DFT results

At the SCAN level, orthorhombic ordered In₀.₈Al₀.₂P [Imm2] (remark: doubtful: it includes the strain energy of another functional's geometry) shows a heat of formation of -0.4 eV per atom. According to PBE, orthorhombic IrNiSi₂ [Pmm2] has an a-axis lattice constant of 2.913 Å, a unit cell dimension b of 3.543 Å, a c-axis lattice parameter of 14.93 Å, a ρ of 9.928 g cm⁻³ and an average distance from each atom to its closest neighbor of 2.376 Å. According to PBE, Co3Ag2Cu [P3m1] (+0.8% biaxial strain in the (0001) plane) has an ε_⊥ (normal to the (0001) plane) of -0.628 %. According to LDA, α-SnCN₂H₅I₃ [Amm2] (+1.5% uniaxial strain along [010]) has a computed E_g (direct) of 0.304 eV. At the optB88-vdW level, ZrSn2S3Se3 [Cm] shows a V/N of 26 Å3/atom. At the HSE06 level, tetragonal LuBiAl₂O₆ [P4/mmm] shows a computed band gap of 3.9 eV. At the PBEsol level, β-Ga₂O₃ (remark: without LO-TO splitting) shows a maximum zone-center phonon frequency (no LO-TO splitting) of 733 cm-1. As measured, Ga2O3 (C2/m) has a highest zone-centre phonon of 772 cm⁻¹ (β, 298 K, Ag(10), highest Raman-active mode). At the PET-OMAD-S (machine-learned potential) level, tetragonal BaSrTi₂O₆ [P4mm] shows a V/N of 12 Å3/atom. According to PBEsol, orthorhombic Sn₂PbSi [Pmm2] (+1.5% uniaxial strain along [010]) has a V/N of 32 Å3/atom. According to PBEsol, monoclinic LiCu₄BiO₄ [C2] has a bulk modulus K of 64 GPa. According to RPBE, monoclinic ZrCl₄ [C2/c] (on the lattice of TiCl4) has a computed band gap of 3.4 eV. At the MACE-MPA-0 (machine-learned potential) level, rhombohedral ordered Ga₀.₅Al₀.₅As [R3m] shows a V/N of 23 Å3/atom. At the PBEsol level, α-WB [I41/amd] (-1% uniaxial strain along [110]) shows a computed band gap of 0.0 eV. Experiment gives unstrained WB (I41/amd) a band gap of 0 eV (a metal, no gap). According to PBEsol, tetragonal Y₂Sc₅GaN₈ [P4/mmm] (+1% biaxial strain in the (001) plane) (remark: without LO-TO splitting) has a maximum zone-center phonon frequency (no LO-TO splitting) of 644 cm-1. According to SevenNet-0 (machine-learned potential), tetragonal CoRhAl₂ [P4/mmm] has an elastic modulus C44 of 74.89 GPa, a ν (Hill average) of 0.372, a longitudinal sound velocity v_l (polycrystalline) of 6.035 km/s, a transverse acoustic velocity v_T in polycrystalline form of 2.724 km/s and a Debye temperature from elastic constants of 392.3 K. According to LDA, rhombohedral ScAlO₃ [R3] (-1.5% biaxial strain in the (0001) plane) has a computed band gap of 4.4 eV. At the HSE06 level, ZrO2 [P42/nmc] shows a computed band gap of 5.7 eV. In experiments on it, the band gap is 5.8 eV (tetragonal). According to HSE06, cubic Ba₂TiPbO₆ [Fm3̄m] has a computed E_g (direct) of 2.590 eV. According to GFN1-xTB (tight binding), orthorhombic In₃PAs₂ [Pmm2] (remark: without LO-TO splitting) has a maximum zone-center phonon frequency (no LO-TO splitting) of 336 cm-1. According to r²SCAN, monoclinic Li₅Fe₂Mn₅O₁₂ [C2] has a total magnetic moment per atom of 0.2 μB/atom. According to r²SCAN, cubic Si₄C₃Ge [P4̄3m] (remark: doubtful) has a density of states within about 0.2 eV of the Fermi energy of 0.079 states/eV per atom. According to PBEsol, a 2D form of PbBrI has an a-axis lattice constant of 4.455 Å, an average distance from each atom to its closest neighbor of 3.090 Å and an out-of-plane distance between the outermost atoms of 3.523 Å. According to LDA, monoclinic Si₂CO₆ [C2] has a V/N of 10 Å3/atom. At the LDA level, tetragonal CdSnS₂ [P4mm] (at 1 GPa) shows a V/N of 21 Å3/atom.